1. intermetallic CoTiAl (F-43m): r²SCAN formation energy per atom 0.51 eV per atom
2. ordered InP0.2As0.4Sb0.4 (R3m): PET-OMat-S (machine-learned potential) formation energy per atom -0.15 eV per atom
3. MgLaLuGe2 (Cmmm): PBEsol formation energy per atom -0.76 eV per atom
4. hafnium vanadium nitride HfVN2 (P-6m2): optB88-vdW (remark: doubtful: it includes the strain energy of another functional's geometry) formation energy per atom -1.44 eV per atom
5. VPtSSe3 (P3m1): PBE+D3(BJ) formation energy per atom -0.53 eV per atom
6. V4WCN4 (P3m1): LDA formation energy per atom -1.17 eV per atom
7. GaSBr (Pmmn): PBE+D3(BJ) formation energy per atom -0.79 eV per atom
8. rock-salt lead(II) selenide (Fm-3m): PBE formation energy per atom -0.57 eV per atom; vs experiment: formation enthalpy = -24.6 kcal/mol (298 K)